According to LDA, FeAg3 [Pm-3m] (on the lattice of AlAg3) has a N(E) within ~0.2 eV of E_F of 1.897 states/eV per atom, an average band velocity magnitude at E_F of 1.793 10⁵ m/s, a spin polarisation in the vicinity of the Fermi level of -81.60 % and a largest atomic spin magnetic moment of 3.045 Bohr magnetons. According to PBE, ordered Sn0.25Si0.25Ge0.5 [I-42d] (+2% uniaxial strain along [001], other dimensions held) has an elastic strain energy of 2.828 meV per atom and a uniaxial tensile stress (negative in compression) of 1.845 GPa. According to PET-OMAD-S (machine-learned potential), HfZr2N3 (hafnium zirconium nitride) [Cmcm] (-1% biaxial strain in the (001) plane) has a volume of 11.4 A^3/atom. At the HSE06 level, Cr5Te8 (chromium telluride) [P-3m1] shows a calculated E_gap of 0.00 eV. According to rev-vdW-DF2, Cr2PtSe2Te4 [P3m1] (+3% biaxial strain in the (0001) plane, other dimensions held) has a N(E) within ~0.2 eV of E_F of 0.465 states/eV per atom, a spin polarisation in the vicinity of the Fermi level of 38.57 %, a largest atomic spin magnetic moment of 2.894 Bohr magnetons, an elastic strain energy of 17.11 meV per atom and an average in-plane stress (tensile positive) of 3.625 GPa. At the PBE level, PtNiGeSi [P21/m] shows a formation energy of -0.49 eV atom⁻¹. According to PBEsol, Th2N2Se [I4/mmm] (on the lattice of Th2N2Te) has a hole effective mass m_h* harmonically averaged over directions of 0.399 m0. At the PBE level, intermetallic Mg6VMn6 [C222] shows a volume of 16.9 A^3/atom.